Simulation summary

r2SCAN+rVV10 gives an N atom (bonded to 2 C and Zr; one of 2 alike) of intact adsorbed Zr(NMe2)4 on bare, unpassivated NiSi(010) (space group No. 62, Pnma setting, b shortest) (θ = 0.44 nm⁻²) (remark: the thin slab distorts; the surface is metastable, as it has a lower form; partly dissociated, with a bond stretched by over 18%) a smallest bond length d(N–C) of 1.45 angstrom, a maximum N–C bond length of 1.46 angstrom, a bonded N–Zr distance of 2.06 angstrom and a height along the surface normal, measured from the adsorbate-free slab's topmost heavy atom of 3.5 angstrom.
RPBE on r2SCAN geometries gives Ni on Ta's site in Ta (space group P42/mnm) (the lowest of the inequivalent sites) (remark: not checked against measurements) a dissolution energy of Ni, referenced to bulk Ni of -0.36 eV.
r2SCAN+rVV10 gives the reaction O(surface) + 1/2 S2(g) → S(surface) + 1/2 O2(g) on initially bare α-quartz SiO2(0001), closed by siloxane bridges, after replacing 4.9 O per nm² by S (1.44 nm² cell) (remark: not checked against measurements) a mean differential reaction energy over the range from zero to this coverage of 3.02 eV.
r2SCAN meta-GGA gives Al on Si's site next to P on Si's site in ZrSiO4 (space group I41/amd) (in its lowest form at each charge) (remark: the pair may not be bound; not checked against measurements) a V_rel (q = -2, EF = VBM) of 11.0 Å³, a V_rel (q = -2, EF = CBM) of 2.2 Å³, a strain derivative of the defect formation energy, dE_f/dε, for biaxial tension in the (001) plane, q = -2, EF at the VBM of -62 meV/%, a strain derivative of the defect formation energy for uniaxial stress along [100] (tensile strain positive), charge state -2, EF at the VBM, minimum over defect orientations of -41 meV/% and a formation energy change per unit tensile strain under [100] uniaxial stress, highest value over orientations, q = -2, EF at the valence band maximum of -19 meV/%.